DFT results

- InAlGa₂Li₄O₈ (No. 5): GGA-PBE cell volume per atom 11.9 Å^3/atom
- rutile VO₂ (No. 136), W incorporated on the vanadium sublattice, x_W = 25%: GGA-PBE density of states N(E) averaged over approximately E_F ± 0.4 eV 0.664 states/eV per atom
- Al₂AsSb (No. 25): GGA-PBEsol shear sound speed (polycrystalline) 2.881 km s⁻¹, Debye temperature from elastic wave velocities 322.4 K
- Ba2SnO4, (001) film, about 13 Å thick, with Sr for the outermost Ba: GGA-PBEsol ionisation energy 4.58 eV
- tin germanide (SnGe₇) (No. 215), neutral O interstitial, 32-atom simulation cell, Ge-rich chemical potentials: GGA-PBE ΔE_f -1.43 eV
- titanium tantalum silicide (TiTaSi₄) (No. 11), (010) face, 3.6 Å thick layer: rSCAN density of states N(E) averaged over approximately E_F ± 0.2 eV 0.493 states/eV per atom
- TaLi₂SbO₆ (No. 148): MACE-MPA-0 (machine-learned potential) lowest optical-branch frequency at the BZ center (negative for an imaginary mode) -73.91 1/cm
- GaIn₃Te₂Se₂ (No. 156), neutral In antisite on the Te site (next to 3 Ga), 32-atom supercell, elemental reference states: PBEsol+D3(BJ) (remark: doubtful: it includes the strain energy of another functional's geometry) ΔE_f 1.99 eV
- LiNaAsPN₄ (No. 82), (100) face, 9.9 Å thick layer: GGA-PBEsol nearest-neighbor distance averaged over all atoms 1.788 Å, slab thickness between the outermost nuclei 10.57 Å, min. internuclear distance 1.550 Å
- SiGe (No. 4), neutral H interstitial, 32 atoms/cell: r²SCAN (remark: doubtful) net spin magnetic moment per cell 0.126 μ_B, maximum site-projected spin moment 0.005 μ_B
- ReMoS₃Se (No. 6): SevenNet-0 (machine-learned potential) (remark: doubtful: it includes the strain energy of another functional's geometry) ΔH_f -0.57 eV/atom
- SnGeSeTe (No. 26), isolated sheet, 1-layer-thick film: rev-vdW-DF2 ΔH_f -0.08 eV/atom